Simulation summary

InAl4P3As2 in Cm, (010) surface plane, 8.0 Å slab / PBE+D3(BJ) / CBM depth below vacuum: 4.15 eV
Zn2SSe in R3m, (11-20) surface, 5.8 Å film / RPBE / E_vac − E_VBM: 5.71 eV
PbSnTe2 in R-3m, (11-20) surface plane, 4.5 Å slab / CHGNet 0.3.0 (machine-learned potential) / surface energy σ: 0.12 J/m2
1T-NiTe2 in P-3m1, neutral Ni-on-Te antisite, 27-atom cell / PW91 / N(E) within ~0.4 eV of EF: 0.541 states/eV per atom
Nb2CSb MAX phase, (11-20) surface plane, 8.3 Å slab / DFT-PBEsol / work function: 4.14 eV
CaCd2C3N6 in C2/m, oxygen-on-nitrogen substitution (ON) (site 1 of 2), dopant: O, 16.7% / mBJ / calculated width of the largest electronic gap close to EF: 3.245 eV / calculated HOMO-LUMO gap: 0.000 eV
In4As3P in P-43m, neutral arsenic on the indium site (AsIn), relative to the pure elements, supercell of 32 atoms / SevenNet-0 (machine-learned potential) / energy of formation: 1.00 eV
WMoS2Te2 in P-6m2, phosphorus-on-sulfur substitution (PS), -1.6% biaxial strain in the (0001) plane (indexed on the ordered cell), 1 in 8 / DFT-PBE (remark: doubtful) / net spin magnetisation per cell: 0.049 μB / largest atomic spin magnetic moment: 0.009 μB
MgZn2O3 in Cm / rSCAN (remark: doubtful: it includes the strain energy of another functional's geometry) / formation energy per atom: -2.04 eV/atom
VMnP in P4/nmm / MACE-MPA-0 (machine-learned potential) / C44: 91.85 GPa
ZrTiS4 in P-3m1, neutral native zirconium interstitial (Zr_i), 24-atom simulation cell, +1% equibiaxial strain parallel to (0001) / DFT (LDA) (remark: doubtful) / net spin magnetisation per cell: 0.000 μB / largest atomic spin magnetic moment: 0.000 μB
alpha-silicon nitride in P31c, carbon-on-nitrogen substitution (CN) (site 2 of 4), 1-in-16 replacement / PW91 (remark: doubtful) / net spin magnetisation per cell: 0.500 μB / largest atomic spin magnetic moment: 0.176 μB
WMoN2 in P3m1, neutral molybdenum vacancy (VMo), supercell size: 36 atoms / r²SCAN+SOC / N(E) within ~0.4 eV of EF: 0.506 states/eV per atom
Si2CGe in P3m1, (11-20) surface, 6.9 Å film / DFT-PBE / E_vac − E_VBM: 4.40 eV
HfTiS4 in Cmmm, vanadium-on-hafnium substitution, 1-in-4 replacement / PET-OMat-S (machine-learned potential) / substitution energy E_sub: 2.35 eV
Al2SeS in P-6m2, neutral aluminum vacancy (VAl) (next to 1 Al and 3 S), (0001) biaxial strain ε = +1.5% (indexed on the ordered crystal's axes), 32 atoms per cell / PBE+D3 / calculated HOMO-LUMO gap: 0.000 eV
Ga2NAs in P3m1, neutral gallium vacancy (VGa) (3-fold site), relative to the pure elements, supercell of 36 atoms / DFT-r2SCAN / energy of formation: 1.19 eV
In4P3N in P-43m, neutral nitrogen vacancy (VN), supercell size: 32 atoms / DFT-PBE / mean outward relaxation of the nearest neighbours around the defect: 0.153 Å / maximum atomic displacement in the host lattice: 0.153 Å
SnGe4C in P3m1, indium-on-tin substitution (InSn), 1-in-4 replacement / DFT-PBE / N(E) within ~0.4 eV of EF: 0.181 states/eV per atom
PtCuAl4 in I422, iron-on-aluminum substitution (FeAl), 1-in-16 replacement / DFT-PBE / lattice constant a: 6.108 Å / unit-cell parameter c: 4.985 Å / average distance from the dopant site to its 15 nearest neighbors: 2.949 Å / volume change per atom: -1.077 %
anatase hafnia, (001) surface plane, 7.8 Å slab / DFT-PBEsol / E_vac − E_VBM: 5.96 eV
SiSeS, 2D sheet / DFT-r2SCAN / CBM depth below vacuum: 3.09 eV
rock-salt ScS in Fm-3m / DFT-PBEsol / N(E) within ~0.4 eV of EF: 0.522 states/eV per atom
CsCl-type AlRh, molybdenum-on-aluminum substitution (MoAl), dopant: Mo, 25% / DFT-PBEsol / N(E) within ~0.4 eV of EF: 0.901 states/eV per atom / DOS spin polarization near EF: 25.04 % / net spin magnetisation per cell: 1.567 μB / largest atomic spin magnetic moment: 0.804 μB
ZrSeF2 in P4/mmm, Ti substituting for Zr, 1 in 8 / DFT-PBE / substitution energy E_sub: 1.28 eV
rock salt cadmium selenide / PBEsol+D3 (remark: doubtful) / N(E) within ~0.4 eV of EF: 0.183 states/eV per atom
niobium disulfide in I4_1/amd, (001) surface plane, 9.5 Å slab / RPBE / work function: 4.93 eV
TiGeO4 in Imm2, (100) surface plane, 5.6 Å slab / DFT-PBEsol / avg. NN distance rNN: 1.761 Å / vertical distance between the film's topmost and bottommost nuclei: 4.929 Å / shortest interatomic distance: 1.738 Å
Mo4GaS8 in F-43m, (001) surface, 14.7 Å film / DFT-PBE / work function: 5.05 eV
TiSn3S8 in R-3m, Bi substituting for Sn, 1 in 6 / DFT-r2SCAN (remark: doubtful) / calculated width of the largest electronic gap close to EF: 0.374 eV
TaW6 in C2/m / DFT-PBEsol / lattice constant a: 10.03 Å / b-axis length: 3.171 Å / unit-cell parameter c: 7.090 Å / ρ: 19.10 g/cm^3 / avg. NN distance rNN: 2.730 Å / lattice parameter β (conventional cell): 98.15 degrees
RuNiSi2, (110)-oriented film, around 8 angstroms thick, outermost ruthenium swapped out for vanadium / r²SCAN+rVV10 / net magnetic moment μ: 0.23 Bohr magnetons per atom